Simulation summary

crystal & symmetry & functional & lattice constant a [Å] & lattice constant c [Å] & density [g/cm³] & mean distance to the nearest neighbour [Å] \\
\hline
As$_{2}$SbTe$_{3}$ & P$\bar{3}$m1 & r²SCAN+rVV10 & 4.114 & 23.54 & 6.301 & 2.873 \\